Calculated properties

| Crystal | Symmetry | System | Functional | Remark | Result |
|---|---|---|---|---|---|
| InVNAs | P3m1 | - | PET-OMat-S (machine-learned potential) | without LO-TO splitting | ω_max(Γ) 532 1/cm |
| ordered Sr0.5Ca0.5O | P-6m2 | uniaxial strain ∥ [1-100]: +1% | PBE+D3 | doubtful | conduction-band effective mass 0.73 m0 |
| MoP2 | Cmc21 | +1.5% shear strain between [100] and [010] | DFT-LDA | - | electronic density of states near the Fermi level (within about 0.2 eV) 0.164 states/eV per atom; strain-induced change in total energy 1.316 meV atom⁻¹; τ_shear 1.970 GPa |
| InAu3 | Fm-3m | - | DFT (PBEsol) | doubtful | Fermi velocity averaged over the Fermi surface 13.39 10⁵ m/s |